{"formula": "ZnTaF6", "sg": "P312", "xc": "r2SCAN+rVV10", "volume [Å³ per atom]": 12.5}
{"formula": "MoRh2Zn", "sg": "I4/mmm, tetragonal", "xc": "DFT-r2SCAN", "volume [Å³ per atom]": 14.0}
{"formula": "GaTaSe4", "sg": "P2/c, monoclinic", "xc": "DFT-r2SCAN", "lowest optical phonon at the zone centre (negative if imaginary) [cm⁻¹]": -58.99}
{"formula": "Ti4PbGe", "sg": "P-6m2, hexagonal", "xc": "DFT-r2SCAN", "density [g/cm³]": 7.533, "mean distance to the nearest neighbour [Å]": 2.681, "mean distance from Ge to its 11 nearest neighbours [Å]": 2.873, "mean distance from Pb to its 11 nearest neighbours [Å]": 2.898}
{"formula": "MgAu2SiSSe3", "sg": "Cm, monoclinic", "xc": "SCAN+rVV10", "volume [Å³ per atom]": 22.9}
{"formula": "SeP2O6F2", "sg": "P-3, trigonal", "xc": "rVV10", "bulk modulus [GPa]": 29}
{"formula": "Ta5Mo", "sg": "P-3m1, trigonal", "xc": "DFT (LDA)", "volume [Å³ per atom]": 16.9}
{"formula": "Cu2HgSnTe4", "sg": "I-42m", "xc": "PBE0", "volume [Å³ per atom]": 30.3}